Simulation summary

La6MoO12 (No. 148), Mg(La) / HSE06 hybrid DFT / transition level above valence band (+2/+1): 0.74 eV / transition level below conduction band (+2/+1): 2.99 eV / transition level above valence band (+1/-1): 1.38 eV / transition level below conduction band (+1/-1): 2.34 eV